Computed values

| formula | space group | theory | N(EF) [per eV per atom] |
|---|---|---|---|
| UCo5 | R-3m | r²SCAN | 0.85 |
| CeCuNpS4 | P2_1/m | r²SCAN | 0.31 |